Computed values

SOGGA run on Hg5SSeTe3 in R3m, +2% uniaxial strain along [0001], other dimensions held finished: wavenumber of the lowest-lying optical phonon at the Brillouin zone centre (negative if imaginary) = 16.17 cm-1
HSE12 run on hcp Ni, [1-100], [11-20] shear strain component = +3% finished: wavenumber of the lowest-lying optical phonon at the Brillouin zone centre (negative if imaginary) = 124.4 cm-1
HSE run on RbO3 in P21 (remark: doubtful: it relaxed to a cell whose proportions differ from the given one's by over 8%) finished: wavenumber of the lowest-lying optical phonon at the Brillouin zone centre (negative if imaginary) = -424.1 cm-1
rVV10 run on SnTiS2Se2 in P3m1, at 6 GPa finished: wavenumber of the lowest-lying optical phonon at the Brillouin zone centre (negative if imaginary) = 25.72 cm-1
EAM (force field) run on ZrPdCu4 in F-43m finished: wavenumber of the lowest-lying optical phonon at the Brillouin zone centre (negative if imaginary) = 80.19 cm-1
r²SCAN run on Ag2PbSeTe2 in Cmc21 finished: wavenumber of the lowest-lying optical phonon at the Brillouin zone centre (negative if imaginary) = 17.10 cm-1
GGA-PBEsol run on Sn5Ge4C3 in Cm finished: wavenumber of the lowest-lying optical phonon at the Brillouin zone centre (negative if imaginary) = 25.85 cm-1
bond-order (force field) run on Cd2SeTe in I-42d, under 1 GPa finished: wavenumber of the lowest-lying optical phonon at the Brillouin zone centre (negative if imaginary) = 71.44 cm-1
r²SCAN run on CuScTe2 in I-42d finished: wavenumber of the lowest-lying optical phonon at the Brillouin zone centre (negative if imaginary) = 50.01 cm-1
GGA-PBEsol run on Mg2SeTe in R3m, (0001)-plane biaxial strain: -3.6%, cell clamped out of plane finished: wavenumber of the lowest-lying optical phonon at the Brillouin zone centre (negative if imaginary) = 32.51 cm-1
GGA-PBEsol run on Ru2Si in Fm-3m finished: wavenumber of the lowest-lying optical phonon at the Brillouin zone centre (negative if imaginary) = 190.6 cm-1
rVV10 run on Ba2TeI2 in R-3m finished: wavenumber of the lowest-lying optical phonon at the Brillouin zone centre (negative if imaginary) = 41.50 cm-1